compound  system  method  d_min(Ni–Ni) [angstrom]  longest Ni–Ni bond length [angstrom]
bare Ni(100)  surface Ni atom (bonded to 12 Ni; 1.7 Å below the surface's top heavy atom; one of 16 alike)  r2SCAN+rVV10  2.41  2.47